Simulation summary

[r2SCAN+rVV10] GaAl3Sb4 (Pmn21): G-modulus = 32 GPa, tensile modulus = 81 GPa
[r2SCAN] nitinol (Pnma): G-modulus = 42 GPa, tensile modulus = 116 GPa [lab value: TiNi (austenite, Pm-3m): Young's modulus 83 GPa; TiNi (phase not stated): shear modulus 27 GPa (parent (austenite) phase)]
[r2SCAN] NaSr4SiS4 (I-4): G-modulus = 26 GPa, tensile modulus = 65 GPa
[r2SCAN+rVV10] SbTe2 (C2/m): G-modulus = 8 GPa, tensile modulus = 20 GPa
[r2SCAN] ZnWN2 (zinc tungsten nitride) (P63/mmc): G-modulus = 108 GPa, tensile modulus = 289 GPa
[r2SCAN] zinc metavanadate (C2/m): G-modulus = 31 GPa, tensile modulus = 70 GPa
[r2SCAN] In5Os(BO3)6 (P-3): G-modulus = 77 GPa, tensile modulus = 202 GPa
[r2SCAN] Ba5Pt2Ga2O5 (barium platinum gallium oxide) (P4/nmm): G-modulus = 32 GPa, tensile modulus = 86 GPa
[r2SCAN] Y2ZnSe4 (R-3m): G-modulus = 26 GPa, tensile modulus = 67 GPa
[r2SCAN] Cs2ZnGeSe4 (C2): G-modulus = 7 GPa, tensile modulus = 18 GPa
[r2SCAN] Ta2MnCo5B2 (tantalum manganese cobalt boride) (P4/mbm): G-modulus = 149 GPa, tensile modulus = 374 GPa
[r2SCAN+rVV10] Sc3Zr6Al2Ge6Te (Pmmn): G-modulus = 62 GPa, tensile modulus = 154 GPa
[r2SCAN+rVV10] Mg7Zn8AlOF31 (Cmm2): G-modulus = 46 GPa, tensile modulus = 122 GPa
[r2SCAN] Ba3O2(SO4) (Cmc21): G-modulus = 14 GPa, tensile modulus = 37 GPa
[r2SCAN] HfNi3 (I4/mmm): G-modulus = 86 GPa, tensile modulus = 226 GPa
[r2SCAN] CoGaAl2O6 (cobalt gallium aluminum oxide) (Cm): G-modulus = 102 GPa, tensile modulus = 261 GPa